Calculated properties

When the GaCuOS(0 0 1) surface in P2₁/c, monoclinic (14.7 Å thin film) is calculated with HSE06, the calculated direct gap Eg,dir is 1.851 eV. We ran PBEsol on the Ir(0001) surface in P6₃/mmc, hexagonal (11.1 Å thin film) and found that its surface energy per unit area is 2.72 J m⁻². When Cu₄Ca₃Sr in P3m1, trigonal is calculated with PBEsol, the formation energy is -0.08 eV atom⁻¹. When Sb on the Te site (site 5 of 6) in Zn₂CdMg₃Te₆ in P1, triclinic (substituted fraction x = 1/24) is calculated with r²SCAN, the ΔE_sub is 2.20 eV. When the (101) surface of PdAgSn4 in P4/mmm (7.6 Å film) is calculated with HSE06 (remark: doubtful), the DOS within ~0.2 eV of EF is 0.315 states/eV per atom. When the (110) surface of PaO2 in Fm-3m (9.5 Å film) is calculated with HSE06, the DOS within ~0.2 eV of EF is 0.420 states/eV per atom. When Cl on the O site (4-fold site) in VCuMgO₄ in Cmcm, orthorhombic (substituted fraction x = 1/16) is calculated with r²SCAN, the ΔE_sub is 2.72 eV. We ran WC on a (010)-cut slab of Ga₂HgSe₂ (t_film ≈ 9 Å, surface ∥ parent {11-20}_hex, Te replacing the outermost Se) and found that its electron affinity is 4.21 eV. When Co on the W site in WCaO₄ in C2/c, monoclinic (substituted fraction x = 1/4) is calculated with HSE06, the calculated largest gap near EF is 2.159 eV, the calculated HOMO-LUMO gap is 2.159 eV, the net spin magnetization integrated over the cell is 3 μB and the largest atomic spin magnetic moment is 1.864 μB. We ran optB86b-vdW+U+SOC on MnSbO₄ in P2/c, monoclinic and found that its net magnetic moment μ is 0.66 Bohr magnetons per atom. We ran r2SCAN+rVV10 on In on the Pb site in Pb₂RbBr₅ in Fmmm, orthorhombic (substituted fraction x = 1/8) and found that its net spin magnetization integrated over the cell is 1 μB and its largest atomic spin magnetic moment is 0.352 μB. We ran r2SCAN+SOC on CsAsF4 in C2 (remark: doubtful: it includes the strain energy of another functional's geometry) and found that its formation energy is -2.58 eV atom⁻¹. We ran MS1 on CuAsO2 in P-1 (remark: doubtful: it includes the strain energy of another functional's geometry) and found that its formation energy is -0.84 eV atom⁻¹. We ran r²SCAN on Nb on the Mo site in Al₂Mo₃C in P4₁32, cubic (substituted fraction x = 1/12) (remark: doubtful: the cells may differ in a second way, such as a distortion that only some of them made, so their differences needn't come from the stated change) and found that its mean distance between the dopant and its 2 nearest neighbours is 2.254 Å. When the (10-10) surface of TaReSi in P-62m (11.8 Å film) is calculated with PET-OMat-S (machine-learned potential), the surface energy per unit area is 2.49 J m⁻². We ran PBEsol on Pd substituting for Cu in DyCu4Al8 in C2/m (1 in 8) and found that its a is 10.14 Å, its cell length b is 8.736 Å, its c lattice constant is 5.126 Å, its mean distance between the dopant and its 10 nearest neighbours is 2.620 Å and its per-atom volume change ΔV/V0 is 0.815 %.